Calculated properties

## cation-first In4P3As-on-GaInAs2 heterojunction at a strain of +0%
VASP (LAK) results
remark: positive if it keeps its carrier in the second material
valence band offset: 0.320 eV
CBM offset: 0.314 eV

## defect chalcopyrite HgGa2S4, (103) surface
r2SCAN+rVV10 results
γ_surf: 0.69 J/m²